First-principles data

We ran PBEsol (partly with r2SCAN force constants) + T-matrix and Boltzmann transport on F replacing C (F_{C}) in 4H-silicon carbide (4H polytype, hexagonal (h) C site, neutral, 1 unpaired electron, F relaxed off the site, averaged over directions) (remark: the same calculation in r2SCAN missed its lab check; leaves out scattering by the defect's spin or reorientation; may not be converged in the phonon mesh; from a small supercell, whose images affect the defect strongly; rough, as an atom is too loosely held to be harmonic) and found that its phonon thermal conductivity at 300 K and a defect density of 1 × 10¹⁷ cm⁻³ is 420 W/(m·K), its phonon thermal conductivity at 300 K and a defect density of 1 × 10¹⁸ cm⁻³ is 388 W/(m·K), its lattice thermal conductivity κl (300 K, 1e19 defects/cm³) is 279 W/(m·K) and its κL at 300 K with 1 × 10²⁰ defects/cm³ is 129 W/(m·K).

When a F interstitial (F_{i}) in monoclinic gallium(III) oxide (defects of charge -1, no scattering by free electrons or holes, mean over crystal directions) is calculated with HSE06 (partly with r2SCAN force constants) + T-matrix and Boltzmann transport (remark: the same calculation in r2SCAN missed its lab check on dopants that give free carriers; the defect's scattering is probably a little low), the phonon thermal conductivity at 300 K and a defect density of 1 × 10¹⁷ cm⁻³ is 16.2 W/(m·K), the phonon thermal conductivity at 300 K and a defect density of 1 × 10¹⁸ cm⁻³ is 16.2 W/(m·K), the lattice thermal conductivity κl (300 K, 1e19 defects/cm³) is 16.0 W/(m·K), the κL at 300 K with 1 × 10²⁰ defects/cm³ is 14.3 W/(m·K) and the κ_lat(300 K) at a defect concentration of 1×10²¹ cm⁻³ is 9.03 W/(m·K).